Computed values

Formula & Space group & System & Method & Remark & Result & expt. \\
\hline
In$_{2}$AlSb$_{3}$ & P3m1 & (11$\bar{2}$0) facet, slab thickness = 4.5 Å & PBE0@PBE & - & calculated minimum direct energy gap 2.543 eV & - \\
CaGaGeH & P3m1 & neutral H interstitial, 36 atoms per supercell, pure elements as reference & LAK & doubtful: it includes the strain energy of another functional's geometry & defect formation enthalpy ΔH$_{f}$ 1.44 eV & - \\
theta-Al$_{2}$Cu & I4/mcm & (1 0 1) facet, slab thickness = 3.8 Å & LDA & - & density of states within about 0.2 eV of the Fermi energy 0.503 states/eV per atom & - \\
NaFeO$_{2}$ & R$\bar{3}$m & (11$\bar{2}$0) facet, slab thickness = 5.7 Å & RPBE & - & magnetic moment 0.59 μ_B/atom & - \\
AlGa$_{3}$N$_{2}$P$_{2}$ & P3m1 & neutral Al on the Ga site (site 1 of 3), referenced to the elemental phases, 32 atoms per supercell, biaxial ε$_{∥}$ = +2.4% in (0001) & LDA & doubtful: it includes the strain energy of another functional's geometry & defect formation enthalpy ΔH$_{f}$ -1.22 eV & - \\
CoNiSi$_{4}$ & I4$_{1}$/amd & (1 1 0) facet, slab thickness = 5.7 Å & PBEsol & - & γ$_{surf}$ 1.86 J/m^2 & - \\
rock-salt ScN & - & (1 1 0) facet, slab thickness = 9.6 Å & HSE06 & - & valence band maximum below the vacuum level 3.95 eV & - \\
ordered Cd$_{0.25}$Zn$_{0.75}$O & P3m1 & neutral Zn interstitial, 32 atoms per supercell, pure elements as reference & MACE-MPA-0+D3(BJ) (machine-learned potential) & - & defect formation enthalpy ΔH$_{f}$ 1.81 eV & - \\
AuInSn$_{2}$ & P4/mmm & - & PBEsol & - & atomic volume 23.5 A^3/atom & - \\
WSiC2 & P63mc & - & r2SCAN & doubtful: it includes the strain energy of another functional's geometry & formation energy 0.27 eV atom⁻¹ & - \\
In$_{2}$Ga$_{4}$P$_{5}$As & Pm & - & GFN1-xTB (tight binding) & - & bulk modulus B 70 GPa & - \\
HfSn4S10 & C2/m & sheet, 1 layer & r2SCAN+rVV10 & doubtful: the k-mesh, or the interpolation on it, may be too coarse & E$_{vac}$ − E$_{CBM}$ 5.59 eV & - \\
SnS$_{2}$ & Pa$\bar{3}$ & - & revTPSS & doubtful: it includes the strain energy of another functional's geometry & formation energy -0.25 eV atom⁻¹ & SnS2 (P-3m1): formation enthalpy -153.6 kJ/mol (298 K) \\
Ti2GeO6 & C222 & - & revPBE & doubtful: it includes the strain energy of another functional's geometry & enthalpy of mixing ΔH$_{mix}$ from the P6222 end members TiO$_{2}$ and GeO$_{2}$ -20.08 meV atom⁻¹ & - \\
Cu3Al5 & Pmm2 & neutral Al-on-Cu antisite (site 1 of 2), 32-atom cell, Cu-rich & SevenNet-0 (machine-learned potential) & - & defect formation enthalpy ΔH$_{f}$ 0.89 eV & - \\
AuCu$_{2}$Sn$_{3}$ & C2/m & - & LDA & - & atomic volume 19.3 A^3/atom & - \\